First-principles data

S on the O site (next to 2 Al and 2 Mg) in calcium titanate-type MgAl2O4 (1 in 40) was studied in DFT (r2SCAN), where its substitutional energy equals 6.2 eV.